Calculated properties

When CuFe7C2 (P4/mmm) is calculated with PBE, the density of states at the Fermi level is 0.507 states/eV per atom, the spin polarisation near the Fermi level is -29.16 % and the largest spin moment on one atom is 2.914 μB.
When Ga<sub>2</sub>Se<sub>3</sub> (gallium sesquiselenide) (R-3c) is calculated with PBEsol, the density of states at the Fermi level is 0.016 states/eV per atom.
When WAsI (P-6m2) (under 2 GPa) is calculated with SCAN, the density of states at the Fermi level is 0.762 states/eV per atom.
When Zn2SbI (P-6m2) (at 0.5 GPa) is calculated with r2SCAN, the density of states at the Fermi level is 0.240 states/eV per atom and the mean Fermi velocity is 6.414 10⁵ m/s.
When BaReO<sub>3</sub> (P6<sub>3</sub>/mmc) is calculated with PBE, the density of states at the Fermi level is 0.185 states/eV per atom.
We ran MS2 on MnSe (P63/mmc) (remark: not the ground state) and found that its density of states at the Fermi level is 0.561 states/eV per atom, its mean Fermi velocity is 3.415 10⁵ m/s, its spin polarisation near the Fermi level is 24.44 % and its largest spin moment on one atom is 4.293 μB.
When NbMo (Cmmm) is calculated with PW91, the density of states at the Fermi level is 0.606 states/eV per atom and the mean Fermi velocity is 7.880 10⁵ m/s.
When TaWGe<sub>2</sub>Si<sub>2</sub> (Cm) is calculated with PBE, the density of states at the Fermi level is 0.256 states/eV per atom.
We ran PBE on Si2GeC (P63mc) (+4.5% biaxial strain in the (0001) plane) and found that its density of states at the Fermi level is 0.166 states/eV per atom, its energy relative to the unstrained cell is 36.61 meV/atom and its mean in-plane stress, positive in tension is 8.259 GPa.
We ran PBE on ordered FeGe<sub>0.25</sub>Si<sub>0.75</sub> (R3) ((0001) biaxial strain, ε = +3%) and found that its density of states at the Fermi level is 0.842 states/eV per atom, its spin polarisation near the Fermi level is -69.29 %, its largest spin moment on one atom is 1.129 μB, its energy relative to the unstrained cell is 22.38 meV/atom and its mean in-plane stress, positive in tension is 10.08 GPa.
We ran PBEsol on ZrNbC<sub>2</sub> (R-3m) and found that its density of states at the Fermi level is 0.324 states/eV per atom and its mean Fermi velocity is 6.834 10⁵ m/s.
We ran PBE on MnPdPtNi (Pmmm) (under 16 GPa) and found that its density of states at the Fermi level is 0.869 states/eV per atom, its mean Fermi velocity is 3.295 10⁵ m/s, its spin polarisation near the Fermi level is 6.56 % and its largest spin moment on one atom is 3.483 μB.
When CoPtPdZn (Pmm2) ((100) biaxial strain, ε = +2%) is calculated with PBE, the density of states at the Fermi level is 0.869 states/eV per atom, the mean Fermi velocity is 2.883 10⁵ m/s, the spin polarisation near the Fermi level is -68.56 %, the largest spin moment on one atom is 2.013 μB, the energy relative to the unstrained cell is 10.31 meV/atom and the mean in-plane stress, positive in tension is 5.762 GPa.
When WCu (Cmme) is calculated with LDA, the density of states at the Fermi level is 0.536 states/eV per atom and the mean Fermi velocity is 5.869 10⁵ m/s.
We ran PBEsol on NiZnSn<sub>2</sub> (P-3m1) (-3% (0001) biaxial strain, out-of-plane dimension fixed) and found that its density of states at the Fermi level is 0.355 states/eV per atom, its mean Fermi velocity is 9.395 10⁵ m/s and its mean in-plane stress, positive in tension is -7.525 GPa.
We ran LDA+SOC on YInN<sub>2</sub> (P4/mmm) and found that its density of states at the Fermi level is 0.028 states/eV per atom.
We ran BLYP on Zr<sub>3</sub>N (R-3c) ((0001) biaxial strain, ε = -2.25%) and found that its density of states at the Fermi level is 0.919 states/eV per atom, its energy relative to the unstrained cell is 13.04 meV/atom and its mean in-plane stress, positive in tension is -4.967 GPa.
We ran PBE on PdAg<sub>2</sub> (Immm) (under 3 GPa) and found that its density of states at the Fermi level is 0.296 states/eV per atom and its mean Fermi velocity is 10.10 10⁵ m/s.
We ran revTPSS on Pb<sub>2</sub>SnNbO<sub>6</sub> (P4/mmm) (under 9 GPa) and found that its density of states at the Fermi level is 0.388 states/eV per atom.
We ran rVV10 on MoReSe<sub>4</sub> (P-6m2) (with the lattice vectors of MoReS<sub>4</sub>) and found that its density of states at the Fermi level is 0.506 states/eV per atom.
We ran r2SCAN on Pt<sub>3</sub>Cd<sub>4</sub> (C2/m) and found that its density of states at the Fermi level is 0.387 states/eV per atom.
When δ′-niobium(III) nitride (P6<sub>3</sub>/mmc) ((11-20) biaxial strain, ε = -3%) is calculated with r2SCAN, the density of states at the Fermi level is 0.182 states/eV per atom and the mean Fermi velocity is 5.378 10⁵ m/s.
We ran PBE on YGa3N4 (Cmmm) and found that its density of states at the Fermi level is 0.054 states/eV per atom.
We ran vdW-DF-cx on Ba2TiNbO6 (P4/mmm) (-1% uniaxial strain along [100]) and found that its density of states at the Fermi level is 0.197 states/eV per atom, its energy relative to the unstrained cell is 1.202 meV/atom and its uniaxial stress, positive in tension is -2.954 GPa.